Calculated properties

r²SCAN+U+rVV10 gives NiFrBr<sub>3</sub> (P6<sub>3</sub>/mmc) an average spin moment per Ni atom including induced moments of 2 Bohr magnetons. r²SCAN+rVV10 predicts that C<sub>5</sub>H<sub>6</sub>N<sub>3</sub>NaO<sub>7</sub> (P2<sub>1</sub>/m) has an in-plane electron mass of 13 m0, a density of states effective mass for electrons of 5.5 m0, a N<sub>c</sub> at 300 K of 3.2e+20 cm^-3, a splitting between the lowest and second-lowest conduction bands of 0.13 eV, a hole effective mass of 6.9 m0 and a hole eff. mass (in-plane) of 14 m0. r2SCAN gives AgPd<sub>3</sub>Ca<sub>4</sub> (Pmm2) a principal component of the electric field gradient at the silver site of 7.56 ×10²¹ V/m² and an asymmetry parameter η of the Ag EFG tensor of 0.39. r2SCAN predicts that VNiP2 (Pnma) has a principal component of the electric field gradient at the vanadium site of -0.87 ×10²¹ V/m², an asymmetry parameter η of the V EFG tensor of 0.22, an absolute value of the nuclear quadrupole coupling constant of vanadium of 1.09 MHz, a highest V NQR frequency of 0.232 MHz, a principal component of the electric field gradient at the nickel site of -2.46 ×10²¹ V/m² and an asymmetry parameter η of the Ni EFG tensor of 0.61. r2SCAN gives Mg2CuAu (Fm-3m) a Cu 3d projected DOS at the Fermi level (states/eV per Cu atom) of 0.054 and an Au 5d projected DOS at the Fermi level (states/eV per Au atom) of 0.042. r2SCAN predicts that YBiSn2O7 (Imma) has an average Y Bader charge of 2.29 e, an average Bi Bader charge of 2.00 e, an average Sn Bader charge of 2.58 e and an average O Bader charge of -1.35 e. r²SCAN+rVV10 gives C<sub>11</sub>H<sub>21</sub>AlO<sub>6</sub> (P-1) an average Al Bader charge of 2.47 e, an average H Bader charge of 0.03 e, an average C Bader charge of 0.40 e and an average O Bader charge of -1.23 e. r2SCAN predicts that Cu<sub>3</sub>Ni<sub>2</sub>Hf<sub>2</sub> (C2/m) has a spectral reflectance R(λ) at 450 nm of 52 %, a spectral reflectance R(λ) at 550 nm of 54 %, a spectral reflectance R(λ) at 633 nm of 55 % and a spectral reflectance R(λ) at 650 nm of 55 %. r2SCAN predicts that CrNi12Cu3 (P4/mmm) has a Cr 3d PDOS per atom integrated over occupied states of 5.1, a chromium 3d band centre (filled states only, Fermi level at zero) of -2.55 eV, a Ni 3d PDOS per atom integrated over occupied states of 8.8, a nickel 3d band centre (filled states only, Fermi level at zero) of -2.02 eV, a Cu 3d PDOS per atom integrated over occupied states of 9.7 and a copper 3d band centre (filled states only, Fermi level at zero) of -3.04 eV. r²SCAN shifted to the HSE06 gap predicts that CdMgSi<sub>2</sub>P<sub>4</sub> (I-4) has an ordinary-ray index of refraction at a wavelength of 589 nm of 3.20 and a refractive index at 589 nm for light polarized along c of 3.19. r²SCAN+rVV10 gives C16H10BrN4O3Re (P-1) an average Re Bader charge of 1.45 e, an average C Bader charge of 0.45 e, an average O Bader charge of -1.22 e, an average N Bader charge of -1.34 e, an average H Bader charge of 0.10 e and an average Br Bader charge of -0.62 e. r2SCAN predicts that AlZnV<sub>6</sub> (Amm2) has a V/N of 14.0 Å³/atom. r2SCAN predicts that Bi<sub>2</sub>VTi<sub>4</sub> (I4/mcm) has an absolute value of the nuclear quadrupole coupling constant of vanadium of 2.37 MHz, a highest V NQR frequency of 0.507 MHz, a principal component of the electric field gradient at the bismuth site of 26.2 ×10²¹ V/m², an asymmetry parameter η of the Bi EFG tensor of 0.79, an absolute value of the nuclear quadrupole coupling constant of bismuth of 267 MHz and a highest Bi NQR frequency of 42.2 MHz. r²SCAN+U shifted to the HSE06 gap predicts that TiCaCsF<sub>6</sub> (C2/m) has a RI (long-wavelength limit) of 1.46, an electronic dielectric constant of 2.13, an index of refraction at 589 nm of 1.48, a birefringence in the long-wavelength limit of 0.018, a Δn at 589 nm of 0.037 and an Abbe number of 32. r2SCAN gives YRhGe2 (Immm) a second-order elastic constant C<sub>11</sub> of 202 GPa, a second-order elastic constant C<sub>12</sub> of 57.3 GPa, a second-order elastic constant C<sub>13</sub> of 98.4 GPa, a second-order elastic constant C<sub>22</sub> of 247 GPa, a second-order elastic constant C<sub>23</sub> of 78.4 GPa and a second-order elastic constant C<sub>33</sub> of 182 GPa. r2SCAN gives Cu<sub>2</sub>MgLa (Pmmn) a plasma frequency ω<sub>p</sub> of 3.85 eV, an RMS Fermi velocity of 3.89 ×10⁵ m/s, a ρλ of 14.4 ×10⁻¹⁶ Ω m², a lowest free-carrier plasma energy of 3.01 eV, a ħω_p (max) of 4.32 eV and a resistivity × MFP along the best axis of 12.4 ×10⁻¹⁶ Ω m². r2SCAN predicts that MnMo<sub>3</sub>B<sub>3</sub> (Cmcm) has a second-order elastic constant C<sub>44</sub> of 175 GPa, a second-order elastic constant C<sub>55</sub> of 228 GPa and a second-order elastic constant C<sub>66</sub> of 224 GPa. r²SCAN+rVV10 gives C4H12FeN10S4 (P-1) a nearest-neighbour N–H distance of 1.02 angstrom, a nearest-neighbour C–N distance of 1.17 angstrom, a nearest-neighbour C–S distance of 1.63 angstrom and a nearest-neighbour Fe–N distance of 1.90 angstrom. r2SCAN gives Na2Cd2IrO6 (C2/m) a conduction-band effective mass along a of 0.71 m0 and a m<sub>e</sub>* along b of 1.9 m0. r²SCAN+U+rVV10 predicts that FeCs<sub>4</sub>SbCl<sub>12</sub> (P4/mmm) has an energy separation to the next valence band of the same spin of 0.05 eV. r2SCAN predicts that Zn<sub>4</sub>PdIr (C2/m) has a V/N of 13.8 Å³/atom. r2SCAN predicts that Hf<sub>2</sub>YCa<sub>3</sub>As<sub>6</sub> (C2/m) has an average interband ε₂ between 800 and 2500 nm of 10. r2SCAN gives AlCoNb (Amm2) a Nb 4d PDOS per atom integrated over occupied states of 4.3, a niobium 4d band centre (filled states only, Fermi level at zero) of -2.07 eV, a Co 3d PDOS per atom integrated over occupied states of 7.8, a cobalt 3d band centre (filled states only, Fermi level at zero) of -2.13 eV, an Al 3p PDOS per atom integrated over occupied states of 2.4 and an aluminum 3p band centre (filled states only, Fermi level at zero) of -3.41 eV. r²SCAN+rVV10 predicts that Ba3InAs3 (Cmce) has a calculated smallest direct gap of 0.77 eV. r2SCAN gives Na2Ni2ZrS4 (P-1) a formation energy relative to the convex hull of 69 meV/atom, an energy of cohesion of 4.41 eV/atom and a crystal density of 3.92 g cm⁻³. r2SCAN predicts that IrRh<sub>6</sub>Co (P4/mmm) has a total magnetic moment per atom of 0.00 μB per atom. r²SCAN shifted to the HSE06 gap gives HoGaO3 (Pnma) (remark: 4f levels left out) a direct optical absorption onset E<sub>onset</sub> at 1 μm⁻¹ of 5.86 eV, a calculated optical absorption onset relative to E<sub>g</sub> of 0.05 eV, a direct optical absorption onset E<sub>onset</sub> at 10 μm⁻¹ of 6.42 eV, a direct absorption coefficient at 589 nm of 0.00 per μm and a η<sub>max</sub> of an ideal 0.5 μm thick solar cell (direct transitions only) of 0.0 %. r²SCAN+U+rVV10 predicts that ZnCo(TeO3)Br2 (Pccn) has a magnitude of the Co spin magnetic moment with spin-orbit coupling of 2.55 Bohr magnetons. r²SCAN+U shifted to the HSE06 gap gives CoKB<sub>4</sub>O<sub>6</sub>F<sub>3</sub> (P2<sub>1</sub>/c) a direct optical absorption onset E<sub>onset</sub> at 1 μm⁻¹ of 5.10 eV, a calculated optical absorption onset relative to E<sub>g</sub> of 0.01 eV, a direct optical absorption onset E<sub>onset</sub> at 10 μm⁻¹ of 8.35 eV, a direct absorption coefficient at 589 nm of 0.00 per μm and a η<sub>max</sub> of an ideal 0.5 μm thick solar cell (direct transitions only) of 0.0 %. r2SCAN gives HfGaSi (Cmcm) a shear modulus of elasticity of 86.3 GPa, a Young's modulus E of 211 GPa, a Poisson's ratio σ of 0.22, a crystal density of 9.07 g cm⁻³, a hydrostatic bulk modulus of 124 GPa and a universal elastic anisotropy index of 0.54. r2SCAN gives NiTi<sub>3</sub>Zr<sub>3</sub>As<sub>2</sub> (P-62m) an absolute value of the nuclear quadrupole coupling constant of titanium of 10.0 MHz, a highest Ti NQR frequency of 2.01 MHz, a principal component of the electric field gradient at the nickel site of 4.59 ×10²¹ V/m², an asymmetry parameter η of the Ni EFG tensor of 0.00, an absolute value of the nuclear quadrupole coupling constant of nickel of 18.0 MHz and a highest Ni NQR frequency of 8.99 MHz. r²SCAN+rVV10 gives Rb4Zn7As7 (Cmcm) a ΔH<sub>f</sub> of -0.46 eV/atom.